{"formula": "rhombohedral CrCl3", "case": "2D sheet, 2 layers thick", "xc": "rVV10", "maximum spin magnetic moment on a single atom [μB]": 2.638}
{"formula": "VCoCr2Cl12", "case": "sheet", "xc": "DFT-PBEsol", "maximum spin magnetic moment on a single atom [μB]": 2.826}